Simulation summary

2H-tungsten(IV) selenide, Nb dopant on a W site (Nb(W)), 2H polytype, experimental lattice constants, charge state -1 by r2SCAN (remark: such values missed their lab check, which had only other elements) -> average change in selenium 3d binding energy from its perfect-crystal value for 6 atoms 2.6 Å from the defect center (initial-state approximation) -0.64 eV, average change in tungsten 4f binding energy from its perfect-crystal value for 6 atoms 3.3 Å from the defect center (initial-state approximation) -0.44 eV, average change in selenium 3d binding energy from its perfect-crystal value for 3 atoms 4.1 Å from the defect center (initial-state approximation) -0.35 eV